one adsorbed Ta atom on an Cu(100) substrate was studied in DFT-PBEsol (remark: the same calculation in r2SCAN+rVV10 missed its lab check on metal adatoms; functionals disagree on its spin), where its adsorption energy referenced to the isolated gas-phase atom (negative if bound) equals -5.259 eV.
a single Mo adatom on Ru(10-10) was studied in RPBE (remark: the same calculation in r2SCAN+rVV10 missed its lab check on metal adatoms; the program warned about an electronic state; the slab's magnetism may be an artefact), where its adsorption energy referenced to the isolated gas-phase atom (negative if bound) equals -4.952 eV.
Within r2SCAN+rVV10, one adsorbed Ir atom on an W(110) substrate (remark: this method missed its lab check on metal adatoms) is found to have an adsorption energy referenced to the isolated gas-phase atom (negative if bound) of -7.855 eV.